Simulation summary

At the r2SCAN on r2SCAN+rVV10 geometries level, a substrate-free HfO2 film 4 cation layers thick, cut parallel to the (001) plane of the tetragonal P42/nmc crystal (indexed to lattice parameters 3.6, 3.6 and 5.2 Å, clean slab with relaxed in-plane lattice vectors, areas of the bulk-truncated slab) (remark: not checked against measurements; the film left that phase as it relaxed, and what it became depends on the search) shows a slab energy in excess of the bulk crystal divided by the total area of both surfaces of 0.837 J/m2.